DFT results

ωB97M-V//ωB97X-D3(BJ) run on gaseous MoCl, name: molybdenum monochloride finished: Mo 5s character of the vertically ionized orbital = 47 %, Mo 4d character of the vertically ionized orbital = 45 %, Cl 3p character of the vertically ionized orbital = 5 %, root-mean-square radius of the orbital emptied on vertical ionisation = 1.6 angstrom